Simulation summary

HSE06 predicts that a neutral V_Ca center in CaCuAs (space group #157) (calculated in a cell of 27 atoms) has a theoretical widest gap near the Fermi level of 0.222 eV and a theoretical gap between filled and empty levels of 0.000 eV. PBEsol predicts that the PdAu₂(101̄1) surface (space group #166) (film thickness 8.6 Å) has a work function of 5.19 eV. r²SCAN predicts that Pd₅Se (space group #2) has a density of states within about 0.4 eV of the Fermi level of 0.712 states/eV per atom, a shear modulus (Hill average) of 36.78 GPa, a Young's modulus (Hill average) of 102.3 GPa, a Poisson's ratio (Hill average) of 0.391, a longitudinal speed of sound in a polycrystal of 4.325 km/s and a transverse speed of sound in a polycrystal of 1.829 km/s. PET-OMat-S (machine-learned potential) predicts that a neutral Ti vacancy in LaTi2Ir2 (space group I4/mmm) (25-atom cell, from the pure elements) has a defect formation energy of 2.65 eV. PBEsol gives Mg₂Pb₃Se₃S₂ (space group #44) a volume of 24.3 Å³ per atom. PBEsol gives the Ba₃Ag₂Sn₂(0 0 1) surface (space group #12) (film thickness 7.8 Å) a work function of 2.73 eV. r²SCAN+rVV10 predicts that an Ir_Co center in SrCoRuGe₂ (space group #119) (1 out of 5) has a substitution energy of -1.05 eV. PBEsol+DMFT predicts that Ta2NbW5 (space group P2/m) has a largest lasting moment of a d shell in the paramagnet of 0.000 μB and a largest instantaneous moment of a d shell of 1.706 μB. HISS+SOC gives Zr2AuAl2 (space group P4/mbm) a density of states within about 0.2 eV of the Fermi level of 0.209 states/eV per atom. HISS gives the (100) surface of Ti4FeNi (space group Cmmm) (8.4 Å film) a density of states within about 0.2 eV of the Fermi level of 0.463 states/eV per atom. HISS gives the Be₂SnSiP₄(1 0 0) surface (space group #82) (film thickness 13.1 Å) an electron affinity of 5.09 eV. r²SCAN predicts that BaPb₃Se₃S (space group #139) has a theoretical band gap of 1.18 eV. r²SCAN gives Mn2Cr3AlSe8 (space group R-3m) a hole mass (harmonic mean over directions) of 0.450 m_e and a largest spin moment on one atom of 4.338 μB. LDA predicts that the NbGaF₆(0 0 1) surface (space group #225) (film thickness 4.5 Å) (remark: doubtful: it includes the strain energy of another functional's geometry) has a surface energy of 0.11 J/m². HSE06 gives Ag3TaSe2Te2 (space group Cmm2) a theoretical widest gap near the Fermi level of 2.020 eV and a theoretical gap between filled and empty levels of 2.020 eV. HSE06 gives Y₃Mn₄Sn₄ (space group #71) (remark: doubtful: it includes the strain energy of another functional's geometry) an energy of formation of -0.49 eV per atom.